Simulation summary

Task: estimate the DFT (r2SCAN) result for PdOsLu₂ in P4/mmm.
Answer: average partial charge on lutetium by Bader partitioning 1.54 e, average partial charge on osmium by Bader partitioning -1.79 e and average partial charge on palladium by Bader partitioning -1.28 e

Task: estimate the DFT (r2SCAN) result for MnRh₂Si in P4/mmm.
Answer: average partial charge on rhodium by Bader partitioning -0.72 e, average partial charge on manganese by Bader partitioning 0.90 e and average partial charge on silicon by Bader partitioning 0.54 e

Task: estimate the DFT (r2SCAN) result for Pt₉La₂Ca in R-3m.
Answer: average partial charge on calcium by Bader partitioning 1.48 e, average partial charge on lanthanum by Bader partitioning 1.62 e and average partial charge on platinum by Bader partitioning -0.52 e

Q: What does DFT (r2SCAN) give for Ca3AlN3 in Cmcm?
A: The average partial charge on calcium by Bader partitioning is 1.44 e, the average partial charge on aluminum by Bader partitioning is 2.23 e and the average partial charge on nitrogen by Bader partitioning is -2.18 e.

Task: estimate the r2SCAN+rVV10 result for K3Ac3HfS8 in R-3m.
Answer: average partial charge on potassium by Bader partitioning 0.82 e, average partial charge on actinium by Bader partitioning 2.06 e, average partial charge on hafnium by Bader partitioning 2.29 e and average partial charge on sulfur by Bader partitioning -1.37 e

Task: estimate the DFT (r2SCAN) result for In₅CrY in P4/mmm.
Answer: average partial charge on yttrium by Bader partitioning 1.50 e, average partial charge on chromium by Bader partitioning 0.37 e and average partial charge on indium by Bader partitioning -0.37 e

Task: estimate the DFT (r2SCAN) result for GaBa₃N₃ in P6₃/m.
Answer: average partial charge on barium by Bader partitioning 1.34 e, average partial charge on gallium by Bader partitioning 1.12 e and average partial charge on nitrogen by Bader partitioning -1.71 e

Task: estimate the r2SCAN+rVV10 result for C₁₀H₁₀CrO₅S in P-1.
Answer: average partial charge on chromium by Bader partitioning 1.28 e, average partial charge on hydrogen by Bader partitioning 0.04 e, average partial charge on carbon by Bader partitioning 0.41 e, average partial charge on oxygen by Bader partitioning -1.21 e and average partial charge on sulfur by Bader partitioning 0.26 e